Calculated properties

[ωB97X-D3(BJ)] the gas-phase oxidative addition NbHCp2 + H2 → NbH3Cp2: q_Hirshfeld(Nb) in the first reactant = 0.39 e, H-H bond length (reacting bond, second reactant) = 0.76 angstrom, Mayer bond order (MBO) of the second reactant's reacting H–H bond = 1.00